Computed values

ordered In0.25Al0.75P [P-43m, No. 215], nickel atom occupying an indium lattice site (Ni_In), an ordered alloy | r²SCAN with HSE06 band edges (remark: less sure for a partly filled d or f shell; the host's gap may be too narrow; this method missed its lab check) | transition level above valence band (0/-1): 1.01 eV | transition level below conduction band (0/-1): 1.40 eV
4H-silicon carbide, sulfur-vacancy pair (S_C–V_C), on the hexagonal site of C and the quasi-cubic site of C, net spin 0 μB at charge +2 and 1 μB at charge +1 | DFT-r2SCAN (remark: this method missed its lab check) | transition level above valence band (+2/+1): 1.07 eV | transition level below conduction band (+2/+1): 1.54 eV
ordered Mg0.5Zn0.5O [Pmc2_1, No. 26], iridium atom occupying a magnesium lattice site (Ir_Mg), an ordered alloy | DD-RSH-CAM (remark: spin-orbit coupling matters here, and is left out; less sure for a partly filled d or f shell; the host's gap may be too wide) | transition level above valence band (0/-1): 5.40 eV | transition level below conduction band (0/-1): 0.33 eV
zinc-blende ZnSe [F-43m], Ag on Zn's site, net spin 1 μB at charge 0 and 0 μB at charge -1 | HISS (remark: this method missed its lab check) | transition level above valence band (0/-1): 0.45 eV | transition level below conduction band (0/-1): 2.41 eV [expt.: ZnSe (F-43m): defect level above the valence band = 431 meV (for Ag, acceptor, approximate value, photoluminescence), defect level above the valence band = 430 meV (for Ag, acceptor)]